Computed values

Task: estimate the r²SCAN result for a Zn atom (bonded to 4 O at 1.95 to 2.08 Å) in low-density a-InGaZnO4 (ρ = 5.24 g/cm³) (defect-free, quenched sample 6) (remark: such values missed their lab check; a learned potential made the glass).
Answer: C_Q (e²qQ/h) of ⁶⁷Zn -17.8 MHz and η (EFG) 0.68

Task: estimate the rev-vdW-DF2 result for the band of the O-H stretch of weakly hydrogen-bonded OH bonded to Si (4 modes per cell) at the reacting site before the step O-H* + MoOCl4 → O-MoOCl3* + HCl on Q³ α-cristobalite SiO2(101) surface (4.9 SiOH nm⁻²) (1.6 nm² cell) (remark: not checked against measurements).
Answer: infrared intensity I⊥ (per cell, field perpendicular to the surface plane) 66 km/mol